Q: What does DFT-PBEsol give for Pb2GeSe3 (space group P-3m1) (P-3m1 atomic arrangement with 17% mixed pairs)?
A: The configurational energy relative to the ordered P-3m1 structure containing 33% unlike pairs is 1.366 meV per atom.

Q: What does DFT (LDA) give for BaSr2O3 (space group P-3m1) (P-3m1 atomic arrangement with 17% mixed pairs) (remark: doubtful: it includes the strain energy of another functional's geometry)?
A: The configurational energy relative to the ordered P-3m1 structure containing 33% unlike pairs is 0.233 meV per atom.

Q: What does DFT (LDA) give for LaIn2N3 (space group P-3m1) (P3m1 order with 33% unlike pairs) (remark: doubtful: it includes the strain energy of another functional's geometry)?
A: The configurational energy relative to the ordered P-3m1 structure containing 33% unlike pairs is 3.158 meV per atom.

Task: estimate the DFT-PBE result for BaCa2F6 (space group P-3m1) (P3m1 atomic arrangement with 33% mixed pairs) (remark: doubtful: it includes the strain energy of another functional's geometry).
Answer: configurational energy relative to the ordered P-3m1 structure containing 33% unlike pairs 0.359 meV per atom

Q: What does DFT-PBEsol give for Sc2AlN3 (space group P-3m1) (P3m1 atomic arrangement with 17% mixed pairs)?
A: The configurational energy relative to the ordered P-3m1 structure containing 33% unlike pairs is 2.524 meV per atom.

Q: What does DFT-PBEsol give for VHfTaC3 (space group P3m1) (remark: doubtful: it includes the strain energy of another functional's geometry)?
A: The configurational energy relative to the ordered P-3m1 structure containing 33% unlike pairs is -1.433 meV per atom.